Simulation summary

Within DFT-r2SCAN, HfReSi [P-62m, no. 189] is found to have a phonon-limited resistivity at 300 K of 46 μΩ cm. a (10-1)-oriented Mo5Cr11 surface [Pm, no. 6] (spin-restricted) was studied in DFT (LDA), where its surface energy equals 3.3 J/m². strontium yttrate [Pnma, no. 62] was studied in DFT-HSE06, where its magnetic moment equals 0.0 μB per atom. The (201) surface of Nb2C [Pnma] was studied in DFT-r2SCAN, where its work function equals 3.8 eV. Within strained cells' stresses (r2SCAN), AgZn3InS5 [P1, no. 1] is found to have a longitudinal modulus, as AMSET was given it of 99 GPa. Within r2SCAN+rVV10, Tl2InGaTe4 [I-42m, no. 121] is found to have a magnetic moment of 0.0 μB per atom. Within DFT-r2SCAN, the (31-3) surface of Fe13Ge2 [C2/m] is found to have a surface energy of 2.2 J/m². a (10-13)-oriented SrPtAs surface [P6_3/mmc, no. 194] was studied in r2SCAN+rVV10, where its surface energy equals 1.1 J/m². ordered ZnSe0.2S0.8 [I-4m2, no. 119] was studied in AMSET (on r2SCAN's bands), where its mobility of electrons in the photodiode equals 310.1 cm²/(V s) and its mobility of holes in the photodiode equals 26.7 cm²/(V s). When La2O3 (C-form, Ia-3) is measured, the optical gap is 5.6 eV (film, onset of strong absorption, UV absorption edge). Within an optimally tuned hybrid with spin-orbit coupling, cubic lanthanum sesquioxide is found to have a theoretical band gap of 5.6 eV. Mg2TiN2 [P-3m1, no. 164] was studied in DFT-r2SCAN, where its London penetration depth without defects in r2SCAN, with any correction for spin-orbit coupling equals 55 nm, its coherence length without defects in r2SCAN, with any correction for spin-orbit coupling equals 1676 nm, its product of λ and the phonons' mean square energy in r2SCAN, with any correction for spin-orbit coupling equals 805 meV² and its logarithmic mean energy of the phonons that couple in r2SCAN, with any correction for spin-orbit coupling equals 38.4 meV. Within DFT-HSE06, K2Sn2O3 [I2_13, no. 199] is found to have a theoretical least direct gap of 1.79 eV. Within DFT-r2SCAN, Zr3NiO [Cmcm, no. 63] is found to have a density of 7.22 g/cm³, an energy above competing phases of -25 meV/atom, a cohesive energy of 6.30 eV/atom and a states at Fermi level of 0.63 per eV per atom. a (121)-oriented YNi2Ga5 surface [Immm, no. 71] (spin-restricted) was studied in DFT-PBEsol, where its surface energy equals 1.2 J/m². SrSmGa3O7 [Cmm2] was studied in DFT-r2SCAN, where its shear modulus equals 47 GPa and its Young's modulus equals 124 GPa. Within r2SCAN+rVV10, KInTe2 [I4/mcm, no. 140] is found to have a density of 5.01 g/cm³, an energy above competing phases of -93 meV/atom and a cohesive energy of 3.03 eV/atom. Bi3Se4Br [C2/m, no. 12] was studied in optB86b-vdW, where its density equals 7.37 g/cm³ and its energy above competing phases equals 10 meV/atom. NdSb3Te6 [R-3m, no. 166] was studied in HSE06+D3, where its density equals 6.67 g/cm³ and its energy above competing phases equals 66 meV/atom. Within DFT-r2SCAN, antiperovskite Mn3ZnN [Pm-3m, no. 221] is found to have a bulk modulus of 131 GPa. Within DFT-r2SCAN, a (010)-oriented Hf3Sn surface [Cmcm, no. 63] is found to have a work function of 4.2 eV. Within r2SCAN+U, gallium orthovanadate [Cmcm, no. 63] is found to have a bulk modulus of 112 GPa. Within DFT-r2SCAN, Sc4GeTe4 [C2/m, no. 12] is found to have a shear modulus of 34 GPa and a Young's modulus of 83 GPa. Within PBEsol+DMFT at 600 K with no U on the anions, paramagnetic, at long wavelengths, columbite ferrous niobate is found to have a long-wave refractive index by DMFT of 2.489. gupeiite (triiron silicide) was studied in DFT-r2SCAN, where its bulk modulus equals 175 GPa. popovite (Cu5O2(AsO4)2) was studied in DFT-HSE06, where its strongest infrared line in HSE06 equals 781 cm⁻¹, its strength of the strongest infrared line in HSE06 equals 1301 km/mol per formula unit, its strength per volume of all the infrared lines in HSE06 equals 45.93 km/mol per Å³, its share of the strongest infrared line in the strength of all, in HSE06 equals 14 % and its highest vibration at Γ, without the longitudinal shift, in HSE06 equals 870 cm⁻¹. Ti5Ru3 [P4/mmm, no. 123] was studied in DFT-r2SCAN, where its formation energy equals -0.6 eV per atom. BaAu2In [Pnma, no. 62] was studied in DFT-r2SCAN, where its density equals 9.98 g/cm³, its energy above competing phases equals 42 meV/atom, its cohesive energy equals 3.48 eV/atom and its states at Fermi level equals 0.30 per eV per atom. Within DFT-r2SCAN, Ce5Hf2O12 [C2/m] is found to have a density of 7.21 g/cm³, an energy above competing phases of 34 meV/atom and a cohesive energy of 7.26 eV/atom. Within r2SCAN, with HSE06's ε∞, double perovskite NiMnSc2O6 is found to have a highest vibration at Γ, with the longitudinal shift of 776 cm⁻¹ and a static birefringence of 0.704. Within DFT-PBEsol, a (22-43)-oriented V8Sn surface [R-3, no. 148] is found to have a work function of 3.9 eV. a (110)-oriented Co3Ga7 surface [Im-3m, no. 229] was studied in DFT-r2SCAN, where its work function equals 4.2 eV. Within DFT-HSE06, Cu2ZnGeTeS3 [P1, no. 1] (temperature: 300) is found to have a lattice thermal conductivity in its best direction at 300 K by the Boltzmann equation in HSE06 of 5.14 W/(m K), a mean lattice thermal conductivity with one isotope of each element at 300 K by the Boltzmann equation in HSE06 of 4.82 W/(m K), a share of the heat-carrying phonons' scattering that is by four-phonon collisions at 300 K by the Boltzmann equation in HSE06 of 12.6 %, a free path beyond which half of the heat is carried at 300 K by the Boltzmann equation in HSE06 of 110.7 nm, a lattice thermal conductivity along a at 300 K by the Boltzmann equation in HSE06 of 4.53 W/(m K) and a lattice thermal conductivity along b at 300 K by the Boltzmann equation in HSE06 of 4.69 W/(m K).